With PET-MAD-S 1.6 (machine-learned potential), we obtain for tetragonal LiRaAgAs<sub>2</sub> [I-4m2, tetragonal] a volume per atom of 23.9 Å³/atom.
Calculations on orthorhombic HfSe<sub>5</sub> [Cmcm, orthorhombic] with rVV10 yield a volume per atom of 26.9 Å³/atom.
Calculations on SbSeCl [P21/m] with PET-OMat-S+D3(BJ) (machine-learned potential) yield a volume per atom of 28.2 Å³/atom.
Calculations on rhombohedral RuIr<sub>4</sub> [R-3m, rhombohedral] with PET-OMAD-S (machine-learned potential) yield a volume per atom of 13.9 Å³/atom.
With DFT (PBEsol), we obtain for orthorhombic Ca<sub>2</sub>MgPd<sub>2</sub> [Immm, orthorhombic] a volume per atom of 22.0 Å³/atom.
With DFT (r2SCAN), we obtain for Ag2Ga3Sn3 [C222] a volume per atom of 21.3 Å³/atom.
Calculations on monoclinic KCNSe [P2<sub>1</sub>/c, monoclinic] with r2SCAN+D3(BJ)-ATM yield a volume per atom of 24.0 Å³/atom.
Calculations on tetragonal Y<sub>2</sub>IrIn [P4/mmm, tetragonal] with SevenNet-0 (machine-learned potential) (remark: doubtful: it relaxed to a cell whose proportions differ from the given one's by over 8%) yield a volume per atom of 24.2 Å³/atom.
With DFT (r2SCAN), we obtain for Hf2CrN3 [I4/mmm] a volume per atom of 11.0 Å³/atom.
With PET-OMat-S (machine-learned potential), we obtain for tetragonal DyOCl [P4/nmm, tetragonal] a volume per atom of 17.1 Å³/atom.
With DFT (PBEsol), we obtain for monoclinic La<sub>8</sub>AgGa<sub>2</sub> [C2/m, monoclinic] a volume per atom of 29.4 Å³/atom.
With r2SCAN-L, we obtain for cubic BaSrCrNbO<sub>6</sub> [F-43m, cubic] (remark: not the ground state) a volume per atom of 12.7 Å³/atom.
Calculations on tetragonal Ti<sub>2</sub>TaNbRu<sub>2</sub>Al<sub>10</sub> [I4/mmm, tetragonal] with hybrid DFT (HSE06) yield a volume per atom of 15.3 Å³/atom.
With DFT (r2SCAN), we obtain for monoclinic InGa<sub>2</sub>As<sub>3</sub> [C2, monoclinic] a volume per atom of 24.5 Å³/atom.
With PET-OMAD-S (machine-learned potential), we obtain for Hf3TiS4 [Fmm2] a volume per atom of 16.1 Å³/atom.
Calculations on orthorhombic AgSn<sub>2</sub>Se<sub>3</sub> [Immm, orthorhombic] with PET-OMat-S (machine-learned potential) yield a volume per atom of 25.1 Å³/atom.